Computed values

1. CsHSb₂MoO₉ (space group P2₁/c): PBEsol (remark: doubtful) hole effective mass (harmonic mean over directions) 6.856 m₀
2. U₃O₈ (space group Cmmm): HSE06 magnetic moment per atom 0.18 μB per atom